diffusion of the pair of substitutional Mg and a vacancy on Si sites along the (011) twin boundary in MnP-type NiSi was studied in DFT (PBEsol) (remark: not checked against measurements), where its defect segregation energy, E_seg, from the NiSi bulk to the boundary (negative for attraction) equals -0.42 eV.